Simulation summary

Calculations on α-quartz SiO2(0001) with 9.7 F per nm², after replacing 0.7 O per nm² by 2 F each (1.44 nm² cell) with r2SCAN+rVV10 (remark: from a provisional projection) yield a mean ICOHP of the intact Si–O back bonds before modification, for surface Si bonded to 1 F of the added atoms of -9.15 eV and a mean ICOHP of remaining silicon–oxygen back bonds after the modification at surface Si attached to 1 added F of -9.26 eV.
With r2SCAN+rVV10, we obtain for initially clean monoclinic WO₃(001) with 5.5 HBr per nm² adsorbed (1.08 nm² cell) (remark: from a provisional projection) a mean ICOHP of the intact W–O back bonds before modification, for surface W bonded to 1 Br of the added atoms of -7.01 eV and a mean ICOHP of remaining tungsten–oxygen back bonds after the modification at surface W attached to 1 added Br of -7.10 eV.